DFT results

r²SCAN on HSE06 geometries run on α-Al2O3, P replacing Al, charge -3, spin 1/2, about C1 symmetry, nucleus: O with 4 Al at 1.79 to 2.02 Å, 2.78 Å from the atom with the most spin (remark: this charge is never the stable one; in a test radical the isotropic part was over 25% off the all-electron value) finished: ¹⁷O Fermi contact term = -26.9 MHz, anisotropic part b of the ¹⁷O hyperfine interaction (A∥ = a_iso + 2b) = -5.20 MHz
PBEsol on HSE06 geometries run on Hf1 O4 Zr1 in #7, C replacing O, polar orthorhombic phase, Hf and Zr in alternate (001) planes, charge +3, spin 1/2, on the O site with 2 Hf and 2 Zr at a mean 2.19 Å, about C1 symmetry, nucleus: O with 1 C at 1.38 Å, 2 Zr at 2.16 to 2.48 Å and 1 Hf at 2.29 Å, 1.38 Å from the atom with the most spin finished: ¹⁷O Fermi contact term = -3.47 MHz, anisotropic part b of the ¹⁷O hyperfine interaction (A∥ = a_iso + 2b) = -14.5 MHz, ¹⁷O nuclear quadrupole coupling e²Qq/h = -6.05 MHz, net spin within the atom's Voronoi cell = 0.092 electrons
PBEsol on HSE06 geometries run on monoclinic HfO2 in P21/c, interstitial Co, charge 0, spin 1/2, about C1 symmetry, nucleus: O with 1 Co at 2.16 Å and 4 Hf at 2.18 to 2.29 Å, 2.16 Å from the atom with the most spin finished: ¹⁷O Fermi contact term = -40.0 MHz, anisotropic part b of the ¹⁷O hyperfine interaction (A∥ = a_iso + 2b) = -9.61 MHz, ¹⁷O nuclear quadrupole coupling e²Qq/h = -1.88 MHz, net spin within the atom's Voronoi cell = 0.055 electrons
PBEsol on HSE06 geometries run on bixbyite In2O3, defect pair of N replacing O and an interstitial F atom, charge -1, spin 1/2, about C1 symmetry, nucleus: O with 4 In at 2.17 to 2.21 Å, 2.8 Å from the atom with the most spin (remark: a lower, rearranged state exists) finished: ¹⁷O Fermi contact term = -8.60 MHz, anisotropic part b of the ¹⁷O hyperfine interaction (A∥ = a_iso + 2b) = -9.74 MHz, ¹⁷O nuclear quadrupole coupling e²Qq/h = 0.58 MHz, net spin within the atom's Voronoi cell = 0.058 electrons
hybrid DFT (HSE06) run on quartz (SiO2) in #154, defect pair of Zr replacing Si and a native O interstitial, charge +2, spin 1, about C1 symmetry, nucleus: O with 1 O at 1.22 Å and 1 Si at 1.91 Å, 1.22 Å from the atom with the most spin finished: ¹⁷O Fermi contact term = -45.0 MHz, anisotropic part b of the ¹⁷O hyperfine interaction (A∥ = a_iso + 2b) = 33.6 MHz, ¹⁷O nuclear quadrupole coupling e²Qq/h = -10.1 MHz, EFG asymmetry parameter η = 0.22, net spin within the atom's Voronoi cell = 0.712 electrons, Ns↑ − Ns↓ in the atom's PAW sphere = 0.014 electrons
PBEsol on HSE06 geometries run on monoclinic ZrO2 in P21/c, Ge on Zr's site, charge -1, spin 1/2, about C1 symmetry, nucleus: O with 1 Ge at 1.84 Å and 2 Zr at 2.10 to 2.17 Å, 1.84 Å from the atom with the most spin (remark: this charge is never the stable one) finished: ¹⁷O Fermi contact term = -56.6 MHz, anisotropic part b of the ¹⁷O hyperfine interaction (A∥ = a_iso + 2b) = -12.0 MHz, ¹⁷O nuclear quadrupole coupling e²Qq/h = -4.43 MHz, net spin within the atom's Voronoi cell = 0.077 electrons
r²SCAN on HSE06 geometries run on Ga1 In1 O4 Zn1 in #10, defect pair of Si replacing Ga and the Ga vacancy, Ga and Zn ordered in rows, charge -1, spin 1/2, about C1 symmetry, nucleus: O with 1 Ga at 1.89 Å and 1 Zn at 2.00 Å, with the most spin (remark: this charge is never the stable one; in a test radical the isotropic part was over 25% off the all-electron value) finished: ¹⁷O Fermi contact term = -82.2 MHz, anisotropic part b of the ¹⁷O hyperfine interaction (A∥ = a_iso + 2b) = -101 MHz
PBEsol on HSE06 geometries run on wurtzite ZnO, Au replacing Zn, charge +2, spin 1/2, about Cs symmetry, nucleus: O with 1 Au at 2.03 Å and 3 Zn at 2.04 to 2.10 Å, 3.13 Å from the atom with the most spin finished: ¹⁷O Fermi contact term = -1.48 MHz, anisotropic part b of the ¹⁷O hyperfine interaction (A∥ = a_iso + 2b) = -2.94 MHz, ¹⁷O nuclear quadrupole coupling e²Qq/h = -6.59 MHz, net spin within the atom's Voronoi cell = 0.014 electrons
PBEsol on HSE06 geometries run on Hf1 O4 Si1 in #141, interstitial H atom, charge 0, spin 1/2, about C2 symmetry, nucleus: O with 1 Si at 1.63 Å and 2 Hf at 2.12 to 2.26 Å, 2.49 Å from the atom with the most spin, mean of 2 alike (remark: this charge is never the stable one) finished: ¹⁷O Fermi contact term = -6.41 MHz, anisotropic part b of the ¹⁷O hyperfine interaction (A∥ = a_iso + 2b) = -2.83 MHz, net spin within the atom's Voronoi cell = 0.016 electrons
hybrid DFT (HSE06) run on bixbyite Y2O3, N replacing O, charge 0, spin 1/2, about C1 symmetry, nucleus: O with 4 Y at 2.26 to 2.33 Å, 3.04 Å from the atom with the most spin finished: ¹⁷O Fermi contact term = -8.72 MHz, anisotropic part b of the ¹⁷O hyperfine interaction (A∥ = a_iso + 2b) = -4.60 MHz, ¹⁷O nuclear quadrupole coupling e²Qq/h = 0.65 MHz, EFG asymmetry parameter η = 0.61, net spin within the atom's Voronoi cell = 0.026 electrons, Ns↑ − Ns↓ in the atom's PAW sphere = 0.001 electrons
hybrid DFT (HSE06) run on N2 O1 Si2 in #36, defect pair of C replacing N and the O vacancy, charge +2, spin 1/2, about C1 symmetry, nucleus: O with 2 Si at 1.61 to 1.63 Å, 2.77 Å from the atom with the most spin finished: ¹⁷O Fermi contact term = -18.9 MHz, anisotropic part b of the ¹⁷O hyperfine interaction (A∥ = a_iso + 2b) = -3.28 MHz, ¹⁷O nuclear quadrupole coupling e²Qq/h = -5.12 MHz, EFG asymmetry parameter η = 0.10, net spin within the atom's Voronoi cell = 0.021 electrons, Ns↑ − Ns↓ in the atom's PAW sphere = 0.002 electrons
r²SCAN on HSE06 geometries run on monoclinic Ga2O3, Mn replacing Ga, charge 0, spin 2, on the Ga site with 6 O at a mean 2.00 Å, about C1 symmetry, nucleus: O with 2 Ga at 1.81 to 1.90 Å and 1 Mn at 2.07 Å, 2.07 Å from the atom with the most spin (remark: in a test radical the isotropic part was over 25% off the all-electron value) finished: ¹⁷O Fermi contact term = -18.9 MHz, anisotropic part b of the ¹⁷O hyperfine interaction (A∥ = a_iso + 2b) = -2.48 MHz
PBEsol on HSE06 geometries run on B1 MgO, defect pair of N replacing O and the Mg vacancy, charge -2, spin 1/2, about C4v symmetry, nucleus: O with 5 Mg at 1.97 to 2.05 Å, 3.11 Å from the atom with the most spin, mean of 4 alike finished: ¹⁷O Fermi contact term = -3.04 MHz, anisotropic part b of the ¹⁷O hyperfine interaction (A∥ = a_iso + 2b) = -3.09 MHz, ¹⁷O nuclear quadrupole coupling e²Qq/h = 1.30 MHz, net spin within the atom's Voronoi cell = 0.018 electrons
DD-PBE0 on HSE06 geometries run on anatase (TiO2), defect pair of Al replacing Ti and the O vacancy, charge +2, spin 1/2, about C1 symmetry, nucleus: O with 3 Ti at 2.05 to 2.23 Å, with the most spin (remark: the defect's images may have set the spin's place) finished: ¹⁷O Fermi contact term = -41.9 MHz, anisotropic part b of the ¹⁷O hyperfine interaction (A∥ = a_iso + 2b) = -123 MHz, ¹⁷O nuclear quadrupole coupling e²Qq/h = -13.6 MHz, net spin within the atom's Voronoi cell = 0.840 electrons
r²SCAN on HSE06 geometries run on rutile SnO2, Fe replacing Sn, charge -1, spin 5/2, about D2h symmetry, nucleus: O with 2 Sn at 2.04 Å and 1 Fe at 2.05 Å, 2.05 Å from the atom with the most spin, mean of 2 alike (remark: in a test radical the isotropic part was over 25% off the all-electron value) finished: ¹⁷O Fermi contact term = -15.8 MHz, anisotropic part b of the ¹⁷O hyperfine interaction (A∥ = a_iso + 2b) = -2.08 MHz